DFT results

kappa-Co3AlC, at the lattice parameters of MgCo3C by PBEsol -> magnetic moment per atom 0.00 μ_B/atom
MgLa2MoO6 (R-3) by PBE+U -> magnetic moment per atom 0.20 μ_B/atom
chromium titanium niobium nitride (CrTi4NbN6) (#164) by LAK -> magnetic moment per atom 0.19 μ_B/atom
cobalt nickel oxide (CoNiO2) (#123) by PBEsol (remark: not the ground state) -> magnetic moment per atom 0.85 μ_B/atom
LiMnF3 (Pccn) by WC -> magnetic moment per atom 1.00 μ_B/atom
lanthanum manganese oxide (La3MnO6) (#36) by PBE+U -> magnetic moment per atom 0.40 μ_B/atom
yttrium titanium oxide (Y3TiO6) (#189), ε_biax = +1% in the (0001) plane by HSE03 -> magnetic moment per atom 0.09 μ_B/atom
chromium bismuth molybdenum antimonide (CrBiMoSb3) (#6) by PW91 -> magnetic moment per atom 0.80 μ_B/atom
Co (#225) by PBEsol -> magnetic moment per atom 1.61 μ_B/atom [lab value: saturation moment per atom 1.7 μB (fcc, bulk phase value)]
VMnAl2B2 (Amm2), +2% biaxial strain in the (001) plane by PBE -> magnetic moment per atom 0.16 μ_B/atom
NbWCo6 intermetallic (#187), ferromagnetic (0001) planes stacked antiferromagnetically by r2SCAN -> magnetic moment per atom 0.01 μ_B/atom
hafnium titanium vanadium oxide (HfTi2VO8) (#115) by optB88-vdW -> magnetic moment per atom 0.08 μ_B/atom
IrCo2 intermetallic (#15), ε_biax = -2.25% in the (001) plane by PBEsol -> magnetic moment per atom 1.00 μ_B/atom
spinel CoCr2O4 (Fd-3m) by HSE06 -> magnetic moment per atom 0.43 μ_B/atom [lab value: saturation moment per atom 0.0257 μB (spinel, 0 K)]
InCrF5 (Cmcm) by r2SCAN -> magnetic moment per atom 0.00 μ_B/atom
strontium titanium zirconium oxide (SrTi2ZrO6) (#123), at a pressure of 4 GPa by PBE (remark: doubtful) -> magnetic moment per atom 0.02 μ_B/atom